Si(110) with a monolayer of H (one on each outermost Si atom), etch step (*Si)(*SiH)2SiH + H2(g) → (*Si)(*SiH)SiH2 + *SiH2 (H2 breaking the Si-Si chain bond), 1.25 nm² cell / transition-state theory on rev-vdW-DF2//r2SCAN+rVV10 (remark: r2SCAN+rVV10 missed its lab check on barriers) / log10 of the elementary-step rate per free surface site in s⁻¹ from the gas at p = 1 Torr and T = 25 °C -42.7 / log10 of the elementary-step rate per free surface site in s⁻¹ from the gas at p = 1 Torr and T = 250 °C -22.5 / log10 of the elementary-step rate per free surface site in s⁻¹ from the gas at p = 1 Torr and T = 600 °C -11.7